First-principles data

vdW-DF-cx gives a neutral Si vacancy (V_Si) (site 2 of 7) in TiSi7C8 (Cm) (32-atom cell, from the pure elements) (remark: doubtful: it includes the strain energy of another functional's geometry) a formation enthalpy of 5.75 eV.
TM predicts that a (0001)-oriented surface of potassium calcium bromide (KCaBr3) (R-3) (14.3 Å film) has an ionisation energy of 7.50 eV.
GGA-PBEsol gives Ni at the Ir position (Ni_Ir) in CrIr3 (Pm-3m) (4.17% Ni) an electronic DOS in a window of about ±0.4 eV centered on the Fermi energy of 0.786 states/eV per atom, a near-EF spin polarization of 36.92 %, a total magnetic moment per cell of 9.842 μB and a maximum local spin moment of 1.655 μB.
HSE12s+SOC gives the AgSbS(1 0 0) surface (Pnma) (12.3 Å film) a calculated min. direct gap of 1.399 eV.
GGA-PBEsol gives a neutral O vacancy (V_O) (site 3 of 3) in KTO (KTaO3) (Cmmm) (30-atom cell) (remark: doubtful: the moment doesn't fit the electron count, so bands are partly filled on this k-mesh) a total magnetic moment per cell of 1.042 μB and a maximum local spin moment of 0.063 μB.
HSE gives the TaIrSi(0 0 1) surface (Pnma) (10.9 Å film) a WF of 4.58 eV.
r2SCAN+D3(BJ)+SOC gives Na at the Ca position (Na_Ca) in BaCaMg (C2/m) (1 in 12) (remark: doubtful: it includes the strain energy of another functional's geometry) a substitution energy of 0.11 eV.
SOGGA gives a neutral Ga interstitial in Zr2Cu2Ga3 (P21/m) (28-atom cell) (remark: doubtful: the average over energy may be far from the value at the Fermi level itself, and can even change the other way) an electronic DOS in a window of about ±0.4 eV centered on the Fermi energy of 0.310 states/eV per atom.